Calculated properties

Within DFT-PBEsol, a Fe atom occupying a Cu lattice site in IrCuIn4 in No. 69 (1 out of 4) is found to have a near-Fermi-level density of states (DOS, window half-width ≈ 0.4 eV) of 0.550 states/eV per atom, a spin polarization ratio near the Fermi energy of -8.78 %, a net magnetic moment of the simulation cell (spin only) of 2.403 Bohr magnetons and a largest single-site spin moment (m_max) of 2.431 Bohr magnetons.

Within vdW-DF2, the (110) surface of Pd4Cu5 in I4/mmm (22.6 Å film) is found to have a workfunction of 4.90 eV.

Within PBEsol+DMFT, Hf2CoN2 (001) in No. 139 (17.4 Å slab) is found to have a maximum PM-phase persistent d-shell moment of 0.431 Bohr magnetons, a largest instantaneous d-shell moment m_inst of 1.423 Bohr magnetons and an effective mass enhancement of 1.774.

Experiment gives SrTiO3 (Pm-3m) a bulk modulus of 176 GPa (298 K, isothermal). cubic SrTiO3 in Pm-3m was studied in MACE-MPA-0+D3(BJ) (machine-learned potential), where its bulk modulus B_0 equals 180 GPa.

Within DFT (LDA), a neutral As monovacancy (next to 2 Ga and 2 In) in In2Ga3PAs4 in No. 8 (calculated in a cell of 30 atoms) (remark: doubtful) is found to have a net magnetic moment of the simulation cell (spin only) of 0.003 Bohr magnetons and a largest single-site spin moment (m_max) of 0.001 Bohr magnetons.

Within DFT (r2SCAN), Ir3Co4 (11-20) in No. 160 (5.2 Å slab) is found to have a net spin moment of 1.33 μB per atom.

Neutral interstitial C in Sc2ZrGa9 in No. 123 (calculated in a cell of 48 atoms) was studied in hybrid DFT (HSE06), where its near-Fermi-level density of states (DOS, window half-width ≈ 0.4 eV) equals 0.303 states/eV per atom.

Within HSE12, Na3GaI4 in No. 139 is found to have a calculated band gap of 2.96 eV.

Mg4RhNi (100) in No. 97 (6.2 Å slab) was studied in DFT (r2SCAN), where its mean distance to the closest neighbouring atom equals 2.569 angstrom, its z_max − z_min of the slab's atomic positions equals 5.156 angstrom and its smallest interatomic separation equals 2.548 angstrom.

A neutral N monovacancy (site 2 of 2) in Al2NP in No. 156 (calculated in a cell of 32 atoms) was studied in r²SCAN+D3(BJ) (remark: doubtful: the moment doesn't fit the electron count, so bands are partly filled on this k-mesh), where its calculated occupied-unoccupied gap equals 0.000 eV.

Within hybrid DFT (HSE06), neutral antisite Ti on the Li sublattice in LiTi3O6 in No. 146 (calculated in a cell of 40 atoms) (remark: doubtful) is found to have a net magnetic moment of the simulation cell (spin only) of 1 Bohr magnetons and a largest single-site spin moment (m_max) of 0.695 Bohr magnetons.

Within PET-OMat-S+D3(BJ) (machine-learned potential), a neutral Pt monovacancy in Hf3PtSe8 in No. 164 (48-atom supercell, referenced to the pure elements) is found to have an E_form of 3.31 eV.

Ba2IrPdIn4 (010) in No. 38 (9.0 Å slab) was studied in DFT (r2SCAN), where its calculated band gap equals 0.00 eV.

Within AM05, a Pb atom occupying an In lattice site (site 2 of 2) in Sc3In2AlN6 in No. 38 (12.5% Pb doping) is found to have a calculated largest eigenvalue gap in the neighborhood of the Fermi level of 0.849 eV and a calculated occupied-unoccupied gap of 0.000 eV.

Within PET-OMAD-S (machine-learned potential), a neutral Pt vacancy (site 3 of 4) in La3Pt8Zn in Cm (36-atom cell, from the pure elements) is found to have an E_form of 1.95 eV.

Within mBEEF, Ta2W (110) in No. 63 (9.4 Å slab) (remark: doubtful: it includes the strain energy of another functional's geometry) is found to have a γ_surf of 3.21 J m⁻².